Computed values

formula  space group  theory  result
NaCO3  P21/c  DFT-r2SCAN  volumetric mass density 2.19 g/cm^3; signed distance to the hull of all other phases (positive above) 99 meV/atom; cohesive energy E_c 4.89 eV/atom
pyrochlore Mn₂Tm₂O₇  -  r2SCAN+U  E_form -2.97 eV/atom
BiAgK₂  Cmcm, No. 63  a fit to the RPA's screening (on r2SCAN's bands)  inverse screening radius 1.07 Å⁻¹
MoTc2Al2Ge4  I4mm  DFT-r2SCAN  volumetric mass density 8.13 g/cm^3; signed distance to the hull of all other phases (positive above) 35 meV/atom; cohesive energy E_c 4.86 eV/atom; N(E_F) 0.08 per eV per atom